Calculated properties

Formula, Symmetry, Case, Method, Remark, Result
orthorhombic (Pca2_1) Hf0.5Zr0.5O2(001) ferroelectric capacitor with Ti-terminated TiN(111) electrodes at zero bias, -, "8 cation planes thick, ordered alloy, rock-salt TiN strained to fit the film, abrupt single-domain model, polarization counted from cubic fluorite, with 1/6 O added for each outermost cation at its top interface, polarized away from the top interface, at the interface that the polarization points toward", r2SCAN+rVV10, not checked against measurements; the film became distorted at an interface; the film reconstructed here, areal density of contacts from the film's O to the electrode's Ti 22.7 per nm²; shortest length of contacts from the film's O to the electrode's Ti 2.09 Å; mean length of contacts from the film's O to the electrode's Ti 2.19 Å; areal density of contacts from the film's Hf to the electrode's Ti 12.6 per nm²; shortest length of contacts from the film's Hf to the electrode's Ti 2.86 Å; mean length of contacts from the film's Hf to the electrode's Ti 3.27 Å
Al-terminated γ-TiAl(110) with one Al atom replaced by As at a depth of 5.5 Å, -, indices of the four-atom cell, r2SCAN+rVV10 on rescaled rev-vdW-DF2 geometries, the same calculation in rev-vdW-DF2 missed its lab check on pure metals; the slab may have a lower magnetic state, "substitution energy (As taken from gaseous AsH3 minus 3/2 H2, Al returned to solid Al) -0.99 eV"
the gas-phase dissociation Ir(C5Me5)(C2H4)⁺ → Ir(C5Me5)⁺ + C2H4, -, -, ωB97M-V//ωB97X-D3(BJ), not checked against measurements, dissociation energy at 0 K 2.47 eV
two-atom system of uncharged Ru and W in free space, -, "lowest electronic state found, spin-unrestricted", scalar-relativistic r2SCAN, -, net number of unpaired spins (2 Å apart) 2
Ti-doped polar orthorhombic Hf0.5Zr0.5O2 (Pca2₁) with Ti on 6.25% of cation sites, -, "(001) film at +1% biaxial strain, one quasi-random Hf15Zr15Ti2O64 cell, uniform polarization reversal with oxygen crossing the cation planes, through Pbcm", r²SCAN, the same calculation in r2SCAN+rVV10 missed its lab check; real films switch at far lower fields, intrinsic coercive field from the path's steepest slope (forward) 15.5 MV/cm; intrinsic coercive field from the path's steepest slope (backward) 15.6 MV/cm
amorphous InGaZnO4 (cooled at 270 K/ps), -, "Ga atom (bonded to 4 O; to 5 O without the defect; 2.39 Å from the defect) at an O vacancy holding two H (charge +2; as one H on metal and a hydroxyl; the missing O was bonded to 2 In and 2 Ga; nearest metals Ga at 1.8 Å, In at 2.0 Å, Ga at 2.4 Å, In at 2.6 Å and In at 3.7 Å)", LAK on r2SCAN geometries, such values missed their lab check; a learned potential made the glass, quadrupole coupling C_Q of ⁷¹Ga -12.4 MHz
polar orthorhombic (Pca21) ZrO2 with Si on 6.25% of the cation sites, -, "(111) film at 0% biaxial strain, one quasi-random Zr30Si2O64 cell", r2SCAN+rVV10, -, volume per cation site 33.78 Å³; mean polar displacement of the anions from their fluorite sites 0.218 Å; mean in-plane stress (positive if tensile) -0.9 GPa
cubic AlSb, -, "substitutional P on the Al site, neutral, 1e20 defects/cm³", PBEsol (partly with r2SCAN force constants) + T-matrix and Boltzmann transport, "the same calculation in r2SCAN missed its lab check; from a small supercell, whose images affect the defect strongly", reduction of the lattice thermal conductivity at 300 K 63 %; added thermal resistivity at 300 K 42 m K/kW
LuRh4B4, P42/nmc, r2SCAN structure, HSE06 + Boltzmann transport with a constant mean free path, not checked against measurements, "transverse orbital magnetoresistance Δρ/ρ (averaged over three axes, with field times mean free path at 100 T nm) 1.6 %; transverse orbital magnetoresistance Δρ/ρ (averaged over three axes, with field times mean free path at 1000 T nm) 34 %; longitudinal orbital magnetoresistance Δρ/ρ (averaged over three axes, with field times mean free path at 100 T nm) 0.87 %; longitudinal orbital magnetoresistance Δρ/ρ (averaged over three axes, with field times mean free path at 1000 T nm) 18 %"
"atomic Cl adsorbed on fluorinated anatase TiO2(001), with 4.7 terminal F per nm²", -, coverage 0.78 per nm², r2SCAN+rVV10, "not checked against measurements; distant slab atoms move, so it may depend on the cell's size; the real surface's reconstruction is left out", adsorption energy (negative if bound) -0.72 eV; adsorption energy (against half a free Cl2 molecule) 0.58 eV
the reaction 3 [AlH(CH3)2]2(g) + 1/2 [ScCl3]2(g) → Al3Sc(s) + 3 Al(CH3)2Cl(g) + 6 CH4(g), -, -, ωB97M-V with measured sublimation enthalpies and rev-vdW-DF2's formation energy of the solid, this method missed its lab check, reaction enthalpy at 298 K -1.92 eV
Cl on O's site in amorphous In-Ga-Zn oxide (In:Ga:Zn = 1:1:2), -, "at an O site originally bonded to Zn at 1.97 Å, Zn at 2.07 Å, In at 2.13 Å, In at 2.29 Å, Fermi level at the conduction band minimum, against ½Cl2 and ½O2", HSE, a learned potential made the glass; not checked against measurements; one site in one model; includes a lasting rearrangement of the glass, formation energy (charge -1) 4.24 eV
α-AlF3(01-12) at its fivefold site, -, "reaction AlBr* + F* + HBr(g) → AlBr2* + HF(g) at a top Al atom (originally bonded to 5 F), 1.92 nm² cell", ωB97M-V//r2SCAN+rVV10, not checked against measurements; a state may be metastable, reaction energy of the ligand's uptake 0.53 eV
hexagonal Ru, "P6_3/mmc, no. 194", "[0001] step on the (10-10) surface, unreconstructed, terrace ending in a close pair of planes, one layer high, from the vicinal (4-1-30) surface with terraces 9.4 Å wide, lowest-energy edge termination in PBEsol, whose least coordinated atom is Ru with 7 neighbours, mean over the Ru atoms with 11 neighbours within 3.15 Å", GGA-PBEsol, -, outward displacement from the bulk site (normal to the vicinal surface) 0.01 Å; mean change in its bond lengths from the bulk -0.7 %; centre of its occupied d states (relative to the Fermi level) -3.23 eV
the gas-phase reaction TiF(OMe)3 → Ti(OMe)3 + F, -, -, r2SCAN-D4//PBE0-D3(BJ), -, bond dissociation enthalpy at 298 K 588.6 kJ/mol
"initially bare β-Si3N4(10-10), after adsorbing 13.6 Cl per nm²", -, "reaction HCl(g) → Cl(surface) + 1/2 H2(g), 1.32 nm² cell", rev-vdW-DF2//r2SCAN+rVV10, "not checked against measurements; a rebuilt layer, which a real surface needn't reach", mean reaction energy (from zero up to this coverage) -0.04 eV
reaction 3 Ir(EtCp)(cod)(g) + 5/3 Si3H8(g) → Ir3Si5(s) + 3 cyclo[C(CHCH3)CHCHCHCH](g) + 3 CHCCCH(g) + 6 C2H2(g) + 103/6 H2(g), -, "cod: 1,5-cyclooctadiene", r2SCAN+rVV10//rev-vdW-DF2, "this method missed its lab check, putting depositions too far uphill", electronic reaction energy 28.38 eV; reaction free energy with each gas at 1 bar (200 °C) 7.78 eV; reaction free energy with each gas at 1 bar (300 °C) 4.22 eV; reaction free energy with each gas at 1 bar (400 °C) 0.61 eV
organosilicate glass (SiCOH) with CH2 as a quarter of its bridges (modelled as Si32C16O48H32), -, "one Ar atom, at one cell's bottleneck, in a ring of 11 Si, 3 C and 8 O atoms, centred 0.89 Å from the nearest atom of the undisturbed glass, closest contact Ar to H 2.37 Å", PBE0-D3(BJ) on r2SCAN+rVV10 geometries, not checked against measurements; the glass is a bond-switching model, "barrier to permeation (highest point of the easiest path through the glass, relative to the free gas) 1.19 eV; barrier to diffusion (highest point of the easiest path through the glass, relative to the lowest site) 1.42 eV"
"amorphous mixed oxide of indium, gallium and zinc in the atomic proportions 3:1:1", -, "O atom (bonded to 3 In and 1 Zn; 2.79 Å from the defect) at an O vacancy (charge 0; the missing O was bonded to 3 In and 1 Ga; nearest metals Ga at 1.6 Å, In at 1.8 Å, In at 2.4 Å, In at 2.7 Å and In at 3.4 Å)", r²SCAN, such values missed their lab check; a learned potential made the glass, quadrupole coupling C_Q of ¹⁷O -3.76 MHz; field-gradient asymmetry η 0.73
Pd-adatom defect on free-standing monolayer PdS2 in the pentagonal phase, -, -, rev-vdW-DF2, such values missed their lab check, transition level above valence band (+1/0) -0.32 eV; transition level below conduction band (+1/0) 1.62 eV; transition level relative to the vacuum level (+1/0) -6.10 eV; transition level above valence band (0/-1) 1.43 eV; transition level below conduction band (0/-1) -0.13 eV; transition level relative to the vacuum level (0/-1) -4.35 eV
F⁻ + BF2·py channel in gas-phase DEA to the pyridine adduct BF3·py, -, py: pyridine, ωB97M-V//ωB97X-D3(BJ), not checked against measurements, thermochemical threshold energy at 0 K 2.41 eV
gaseous Y(NH2)3, -, name: triamidoyttrium, ωB97X-D3(BJ), -, zero-point energy 1.965 eV
TiCl4* + H* → TiCl3* + HCl* on the Si-terminated C49-TiSi2(021) surface (lattice parameters a < c < b), -, -, harmonic transition-state theory on RPBE//rev-vdW-DF2, "the path may rise further; only an estimate, as no saddle converged", "log10 of the forward rate constant in s⁻¹ (200 °C, per site at unit coverages) 2.3; log10 of the forward rate constant in s⁻¹ (300 °C, per site at unit coverages) 4.2; log10 of the forward rate constant in s⁻¹ (400 °C, per site at unit coverages) 5.6"
amorphous Al2O3 on amorphous InGaZnO4, -, Ga atom (bonded to 4 O at 1.81 to 1.92 Å; 3.4 Å into the amorphous InGaZnO4 from the interface) in a stack, r2SCAN ΔSCF on HSE06 geometries, atoms' shifts narrowly missed their lab check; one small model of the interface, core-level Ga 2p binding-energy shift (relative to the mean line inside the amorphous InGaZnO4) -0.16 eV